According to r2SCAN+rVV10 on r2SCAN geometries, one impact of a neutral 50 eV Ar atom on bare α-quartz SiO2(0001), closed by siloxane bridges (incident along the normal, on a line that passes 1.66 Å from O at the top and 1.59 Å from O 0.2 Å below the top, slab at 0 K) (remark: not checked against measurements; a longer run might end differently; one trajectory, not a mean) has a residual energy change of the relaxed slab with the Ar and everything it emitted, at rest, versus the pristine slab and the isolated projectile of 1.96 eV.
At the r2SCAN meta-GGA level, one impact of a neutral 25 eV Ar atom on H-passivated Si(111) (one H per top Si) after 7.8 per nm² of H-to-F exchange (incident along the surface normal, on a trajectory passing 1.72 Å from the F atom 1.6 Å above the top and 1.72 Å from the Si atom at the top, substrate at 0 K) (remark: not checked against measurements; the slab is thin for this impact; one trajectory, not a mean) shows an E$_{final}$ − E$_{initial}$ (relaxed slab + outgoing species at rest vs. untouched slab + free projectile) of 7.64 eV.